DFT results

With DFT (r2SCAN), we obtain for WC in P-6m2 (WC-type structure, in tension along [10-11], other stresses relaxed) a volumetric strain at a tensile strain of 1% of 0.6 %, a volumetric strain at a tensile strain of 2.5% of 1.5 %, a volumetric strain at a tensile strain of 5% of 3.0 %, a volumetric strain at a tensile strain of 7.5% of 4.5 %, a volumetric strain at a tensile strain of 10% of 5.9 % and a volumetric strain at a tensile strain of 12.5% of 7.2 %.
With DFT (r2SCAN), we obtain for a single interstitial Mo atom in a-Y2O3 (q = +3, midgap Fermi level, mean over the most stable site in each supercell) (remark: not checked against measurements; a learned potential made the glass; the glass settled further in some cells) an incorporation energy with respect to bulk Mo of 0.72 eV and a solution energy (atomic Mo reference) of -4.89 eV.